Calculated properties

| formula | symmetry | case | functional | remark | maximum zone-center phonon frequency (no LO-TO splitting) [1/cm] |
|---|---|---|---|---|---|
| YTaN2O | P3_221 | - | r2SCAN | without LO-TO splitting | 931 |
| intermetallic Ir2Pt2Cu3 | C2/m | - | PBEsol | without LO-TO splitting | 241 |
| Au3TaS3Te | R3m | - | r2SCAN | without LO-TO splitting | 387 |
| Ba2GeS3 | C2/c | - | PBEsol | without LO-TO splitting | 278 |
| Sn3PtSSe7 | Cm | - | rVV10 | without LO-TO splitting | 273 |
| intermetallic Nb5Ir | Cmmm | - | MACE-MPA-0 (machine-learned potential) | without LO-TO splitting | 235 |
| C2H3P | Cmc2_1 | at a pressure of 4.5 GPa | HSE06+D3 | without LO-TO splitting | 3082 |
| PtSbSe | P3m1 | - | PET-OMAD-S (machine-learned potential) | without LO-TO splitting | 173 |
| intermetallic Fe3PtNi12 | P4/mmm | - | PET-OMat-S (machine-learned potential) | without LO-TO splitting | 277 |
| intermetallic CrWFe10 | Cm | - | PET-OMat-S (machine-learned potential) | without LO-TO splitting | 308 |
| intermetallic LaCoSn | P4/nmm | - | MACE-MPA-0 (machine-learned potential) | without LO-TO splitting | 160 |
| intermetallic Sc2CoGa | P4/mmm | - | PBEsol | without LO-TO splitting | 278 |
| C2H12Ga2N2 | P2_1/c | at a pressure of 4 GPa | rVV10 | without LO-TO splitting | 3294 |
| intermetallic Sr2PdLi | P4/mmm | - | vdW-DF2 | without LO-TO splitting | 220 |
| Ba2IrZnO6 | Fm-3m | - | PBEsol | without LO-TO splitting | 732 |
| intermetallic MgCdCu3Al | P6_3mc | - | PET-OMAD-S (machine-learned potential) | without LO-TO splitting | 375 |